Calculated properties

the reaction Si3H8* + Cl* → SiH3SiH2SiH2* + HCl* on Si-terminated tetragonal WSi2(112) precovered with 8.0 Cl per nm², 1.24 nm² cell by r2SCAN+rVV10//rev-vdW-DF2 (remark: not checked against measurements; the surface itself rearranges; the layer rearranges into a lower form than its reference; the layer has a lower arrangement that the search missed; may include a further rebuilding of the surface) => reaction energy with each species adsorbed separately 1.08 eV
thermal ALD of Ni on Ni(111) using Ni(Me-amd)2 followed by CH$_3$CH$_2$I and then H$_2$, doses: 10 Pa for 2 s then 100 Pa for 10 s then 100 Pa for 10 s, with 5 s purges, Me-amd: N,N'-dimethylacetamidinate by a mean-field microkinetic model on optB88-vdW//rev-vdW-DF2 (worse than guessing on published processes) (remark: this model missed its lab check; the model has no sink for the precursor's carbon, so any that stays limits growth) => minimum temperature of the ALD window, scanned from 50 to 400 °C 300 °C
Si3H8 adsorbed on Si-terminated Mo3Si(110) precovered with 3.7 N(CH3)2 per nm², 1.35 nm² cell by r2SCAN+rVV10//rev-vdW-DF2 (remark: the same calculation in rev-vdW-DF2 missed its lab check on clean surfaces; the layer rearranges into a higher form than its reference, and a lower one may exist; an adsorbate has partly split; it may split as it lands; the search may have missed a lower arrangement of the layer) => ΔΔE_ads vs. clean surface (positive = weaker binding) 0.49 eV
first intermediate in the aqueous cleavage of the Si-Si bond of SiF3-SiH3 (a cluster model of silicon) by OH⁻ with N(CH3)4⁺, 3 further explicit waters, etchant at 1 mol/L, its parts already together, associative path; at this point: adduct by ωB97M-V/SMD//B3LYP-D4 => Wiberg bond index (WBI) for the Si-Si bond to the departing group 0.87, IAO partial charge of the central Si 1.65 e, IAO charge on the leaving Si 0.24 e, Si-O Wiberg bond order (new bond) 0.70
otherwise clean AlN(10$\bar{1}$0) surface, reaction Zn(C2H5)2(g) + NH2* → NH(ZnC2H5)* + C2H6(g) (exchange with a surface group; the two bonds swap partners) at a surface Al atom, adsorbate on an adjacent N: H, cell area: 1.23 nm² by HSE06-D3(BJ)//r2SCAN+rVV10 (remark: not checked against measurements; a barrierless path may exist; a higher saddle may lie on the way; a lower path may exist; the saddle covers only a later part of the step) => energy barrier from the path's initial state 1.09 eV, E(TS) − E(separated reactants) -2.09 eV, effective activation barrier E$_{eff}$ (maximum height of any state above any preceding state, desorption included) 1.26 eV
interstitial Ni in amorphous La$_2$Si$_2$O$_7$, charge q = +2, E$_F$ − E$_{VBM}$ = E$_g$/2, mean of the per-cell minimum-energy sites by HSE06 on r2SCAN geometries (remark: not checked against measurements; a learned potential made the glass; the glass settled further in some cells) => dissolution energy with respect to a free Ni atom -3.04 eV
TiTaN$_2$ [I4$_1$/amd], Cd$_{Ti}$, ordered phase of the alloy by r²SCAN => Cd Bader charge 1.14 e, Cd site moment, m(Cd) 0 μB, V$_{rel}$ 7.7 Å^3, minimum Cd-N distance 2.27 Å
bare Ta(110), surface Ta atom (bonded to 10 Ta, and to W and Cl of the adsorbate; 0.1 Å below the adsorbate-free surface's top heavy atom) beside the adsorbed product of the step WCl4* → WCl3* + Cl* (earlier: WCl5 dissociates at its bond to Cl), coverage 0.81 per nm² by r2SCAN+rVV10 (remark: the product may have lower forms) => shortest Ta-Ta bond distance 2.70 Å, d$_{max}$(Ta–Ta) 3.48 Å, Ta(surface)-W(adsorbate) bond distance 2.54 Å, Ta(surface)-Cl(adsorbate) bond distance 2.71 Å
Si etch reaction in which OH⁻(aq) accompanied by N(CH$_3$)$_4$⁺(aq) cleaves the Si-Si bond of the model cluster SiH$_2$F-SiH$_3$, associative mechanism, 3 additional explicit waters, preformed etchant complex at 1 mol/L by ωB97M-V/SMD//B3LYP-D4 (remark: this method missed its lab check) => reactant complex (RC) electronic energy relative to infinitely separated reactants -18.5 kJ/mol, electronic energy of INT (adduct) relative to infinitely separated reactants -92.4 kJ/mol, ΔE(TS2) relative to separated reactants, Si-Si bond cleavage with H transfer -57.1 kJ/mol, product complex (PC) electronic energy relative to infinitely separated reactants -183.7 kJ/mol
O vacancy near the amorphous ZrO$_2$/amorphous Al$_2$O$_3$ interface, interface 1, depth 4.1 Å into a-Al$_2$O$_3$, first shell of 3 Al, Fermi energy at the a-ZrO$_2$ VBM, molecular O$_2$ as reference by HSE06 (remark: one site in one model; includes a wider rearrangement of the stack; not converged with the cell's size; not checked against measurements) => E$_f$ (q = +1) 2.37 eV, E$_f$ (q = 0) 6.69 eV
H-covered Ge(110), neutral Se atom on Ge's site, 1.36 nm² cell by RPBE//r2SCAN+rVV10 (remark: r2SCAN+rVV10 missed its lab check) => E$_{seg}$(6→3), negative = favourable 0.01 eV, E$_{seg}$, 6th → 4th layer (negative if favorable) -0.02 eV
bare ($\bar{1}$11) surface of monoclinic ZrO$_2$, N atom (bonded to 3 H, and to Zr of the surface; donating an H bond to O) of intact adsorbed NH3, surface concentration Γ = 0.75 nm⁻² by PBEsol ΔSCF on r2SCAN+rVV10 geometries (remark: its lab check passed, but had no case like this) => BE(N 1s) relative to E$_{vac}$ of the surface prior to adsorption (single-line experimental calibration) 405.42 eV
NH$_3$-aided attack of water that breaks the Ge–Ge bond of the Ge cluster model GeH(GeH$_3$)(OH)-GeH$_3$ in the aqueous phase, associative pathway, 3 additional explicit waters, etchant concentration 1 mol/L by ωB97M-V/SMD//B3LYP-D4 (remark: this method missed its lab check; the change with temperature is unreliable; ωB97M-V's barriers for Ge and SiGe are far above those from measured etch rates) => Δ‡G at 80 °C (greatest increase from the reactants or any preceding local minimum) 127.3 kJ/mol, log10 of the Eyring rate constant per bond (s⁻¹) at 80 °C and 1 M etchant -6.0
monoclinic HfO₂ [P2₁/c, no. 14], technetium incorporated on the hafnium sublattice, charge -2, spin 1/2, about C1 symmetry, nucleus: Hf with 7 O at 2.00 to 2.25 Å, 3.28 Å from the atom with the most spin by r2SCAN on HSE06 geometries => Voronoi spin population of the atom -0.003 electrons
Na atom occupying an Ni site in amorphous Ni$_{50}$Zr$_{50}$, avg. over sites by r²SCAN (remark: not checked against measurements; a learned potential made the glass; only 2 sites gave a value) => E$_{sub}$ (vs. bulk Na and bulk Ni) 3.33 eV
RuCp2 adsorbed on Cu(100), with half a layer of Cl in fourfold hollows (c(2×2)), intact molecule, surface coverage 0.99 nm^-2 by vdW-DF2 (remark: not checked against measurements; the slab relaxes otherwise than in r2SCAN+rVV10) => adsorption energy, negative when adsorption is favourable -0.85 eV
gas-phase ion-pair formation e⁻ + NbCl5(SMe2) → NbCl5⁻ + Me2S⁺ + e⁻ by ωB97M-V//ωB97X-D3(BJ) (remark: not checked against measurements) => reaction threshold energy from thermochemistry at 0 K 6.01 eV
near-interface Si dangling bond with three Si back-bonds at HfO$_2$/Si(001), 0.7 Å into the Si from interface 2, the lower (001) face of Si against HfO2, total charge -1, reaction: Si-H → H in one of that atom's back bonds by r2SCAN + transition-state theory with a kT/h prefactor (remark: one path at one site in one model; a carrier stays in the bands, so the reacting atoms have another charge; the same calculation in HSE06 missed its lab check) => log10 k$_f$ (k$_f$ in s⁻¹, ZPE-corrected) at 125 °C -4.6, log10 k$_f$ (k$_f$ in s⁻¹, ZPE-corrected) at 400 °C 2.8, base-10 logarithm of the reverse rate constant (s⁻¹) including zero-point energy at 125 °C 6.4, base-10 logarithm of the reverse rate constant (s⁻¹) including zero-point energy at 400 °C 9.3
bond scission of adsorbed CH$_2$CH that gives CH$_2$* and CH* on the Al-terminated (10$\bar{1}$1) surface of Ni$_2$Al$_3$ by rev-vdW-DF2 (remark: not checked against measurements) => reaction energy with each species adsorbed separately -1.19 eV
SiMe2(NMe2)2 adsorbed on bare MgO(100), intact molecule, surface coverage 0.71 nm^-2 by r2SCAN+rVV10 (remark: not checked against measurements) => adsorption energy, negative when adsorption is favourable -0.97 eV
Mg_n cluster (n = 2) on silylated α-cristobalite SiO$_2$(101) (OSiMe3 coverage 2.4 nm⁻², OH coverage 2.4 nm⁻²), most stable structure located, not reacted with the substrate by PBEsol (remark: the same calculation in r2SCAN+rVV10 missed its lab check; an atom lies within the surface) => excess energy per atom relative to the bulk metal 1.55 eV, cluster binding energy per atom with respect to atoms in vacuum (> 0 if bound) 0.17 eV
amorphous In-Zn-O with In:Zn = 5:1, Zn atom (bonded to 4 O; 3.54 Å from the defect) at interstitial H (charge +1; as a hydroxyl; nearest metals Zn at 2.5 Å, In at 2.6 Å, In at 2.7 Å, In at 2.9 Å and In at 3.1 Å) by LAK on r2SCAN geometries (remark: such values missed their lab check; a learned potential made the glass) => ⁶⁷Zn C_Q 19.7 MHz
SiH$_2$CH$_3$ adsorbed at 2.4 (CH$_3$)$_3$CN nm⁻² precoverage on the Si-terminated tetragonal MoSi$_2$(112) surface, 1.65 nm² of surface per periodic cell by rev-vdW-DF2 (remark: this method missed its lab check on clean surfaces) => formation energy (gas-phase references: CH$_4$, SiH$_4$, H$_2$) -0.07 eV
O interstitial near the o-Hf$_{0.5}$Zr$_{0.5}$O$_2$(100)/a-SiO$_2$ interface, 1.6 Å into the orthorhombic Hf0.5Zr0.5O2 from interface 2, bonded to 2 Hf + 1 O + 1 Zr at charge +2, bonded to 1 Hf + 2 Zr at charge -2 by r²SCAN (remark: one site in one model; a metastable level in HSE06; includes a wider rearrangement of the stack; the defect moves or rebonds away from this site; the same calculation in HSE06 missed its lab check) => E$_t$ − E$_V$ (0/-1, o-Hf$_{0.5}$Zr$_{0.5}$O$_2$) 1.83 eV, E$_t$ − E$_V$ (-1/-2, o-Hf$_{0.5}$Zr$_{0.5}$O$_2$) 0.84 eV